Simulation summary

r2SCAN+D3(BJ) run on tetragonal TiSn5In2O2 [I4/mmm, #139] (remark: doubtful: the cell and its end members may not have kept one structure) finished: energy of mixing ΔE_mix (reference states: Ti3InO and Sn3InO, both in space group Pm-3m) = 14.19 meV atom⁻¹